Computed values

Ge3RhSm (I4mm) by r2SCAN (remark: 4f moments left out) → net magnetization 0.00 μ_B/atom
Al2Mg7O10 (P2/m) by r2SCANh → atomic volume 9.2 Å3/atom
γ-lithium iron(III) oxide (I41/amd) by PBE+U → atomic volume 9.3 Å3/atom
KFeF5 (P4/mmm) by r2SCAN+U → largest atomic magnetic moment 3.26 Bohr magnetons, magnetisation μ_0M 0.00 T, energy advantage of parallel spin alignment over the best alternative arrangement -100.8 meV per magnetic atom
MgIn2Se4 (magnesium indium selenide) (C2/m), gap: G0W0, wavelength: 589, thickness: 500 by r2SCAN+rVV10 with independent particles and G0W0's gap, at 589 nm → real part of the refractive index at 589 nm (provided the direct gap exceeds the photon energy) 2.63, refractive-index anisotropy Δn at 589 nm (when below the direct energy gap) 0.075
LaNiO3 (I4/mcm) by r2SCAN+U → largest atomic magnetic moment 1.19 Bohr magnetons, magnetisation μ_0M 0.21 T, magnitude of the spin polarization at the Fermi level 100 %, energy advantage of parallel spin alignment over the best alternative arrangement 64 meV per magnetic atom
AlMnZn (I4mm) by r2SCAN → atomic volume 14.2 Å3/atom
ILaTe (P21/c), gap: HSE06, wavelength: 589, thickness: 500 by r2SCAN+D4 → computed Kane energy at the minimum direct band gap 0.06 eV
Ge2Li5 (Immm) by PBE → theoretical density 2.35 g/cc, formation energy with respect to competing phases 110 meV per atom, cohesive energy E_c 2.47 eV/atom, electronic DOS g(E_F) 0.23 per eV per atom
Ba2INaO6 (Fm-3m) by the RPA on the volume (on PBEsol's orbitals) → V_RPA 14.48 Å3/atom
Cs2F6InSc (Fm-3m) by HSE06 under pressure (with r2SCAN's cells and pressures) → HSE06 volume deformation potential of the minimum direct band gap 3.25 eV
KO8P2Sb (R-3) by r2SCAN → net magnetization 0.00 μ_B/atom
S3SnZr (Pnma), gap: HSE06, wavelength: 589, thickness: 500 by an independent-particle absorption spectrum (r2SCAN+rVV10, shifted to HSE06's gap) → computed absorption onset offset E_onset − E_g 0.33 eV, RI at 589 nm 3.45, birefringence Δn at 589 nm 0.090
Br3IRb4 (Pm-3m) by HSE06 → computed smallest direct gap 5.21 eV
Co4NiY (P-6m2) by r2SCAN → largest atomic magnetic moment 1.86 Bohr magnetons, magnetisation μ_0M 0.95 T, magnitude of the spin polarization at the Fermi level 57 %, energy advantage of parallel spin alignment over the best alternative arrangement 67.3 meV per magnetic atom
Cs2CoF6 (cesium hexafluorocobaltate(IV)) (Fm-3m) by constrained RPA (on PBEsol's bands without spin) → U_cRPA (frontier d bands) 5.6 eV, constrained-RPA Hund's rule coupling in the frontier d manifold 0.40 eV, U/W for the frontier d manifold in the constrained random-phase approximation 2.46, interionic electron-transfer cost normalised to the hopping-induced spread of the orbitals 30.25
Np2Se4S (P42/nmc) by r2SCAN+rVV10 → theoretical density 8.67 g/cc, formation energy with respect to competing phases -5 meV per atom, cohesive energy E_c 4.86 eV/atom, electronic DOS g(E_F) 0.75 per eV per atom
KAgTa2O6 (Fm-3m), start: r²SCAN by G0W0 from r2SCAN → G0W0-corrected r2SCAN minimum direct band gap 3.85 eV, direct QP gap minus fundamental QP gap (G_0W_0 from r2SCAN) 0.04 eV
VH2 (vanadium dihydride) (I4/mmm) by r2SCAN → theoretical density 4.44 g/cc, formation energy with respect to competing phases -121 meV per atom, cohesive energy E_c 3.40 eV/atom, electronic DOS g(E_F) 0.41 per eV per atom [experiment: VH2 (Fm-3m): density 4.51 g/cm³, cohesive energy 3.42 eV per atom]
CsHg2Li3S4 (I-4m2) by HSE06 → computed band gap 2.28 eV
Ba3O9RaTa2 (P321) by r2SCAN → ΔE_f -3.19 eV/atom
BiILa4O4 (Pmmn) by HSE06 → computed smallest direct gap 0.60 eV
Ca2O6SbSc (C2/m) by r2SCANh → net magnetization 0.00 μ_B/atom
RbNiCl3 (rubidium nickel chloride) (P63/mmc) by r2SCAN+U+rVV10 → largest atomic magnetic moment 1.67 Bohr magnetons, magnetisation μ_0M 0.00 T, energy advantage of parallel spin alignment over the best alternative arrangement -7 meV per magnetic atom [experiment: ordered moment 1.3 μB (for Ni, extrapolated to 0 K, neutron diffraction)]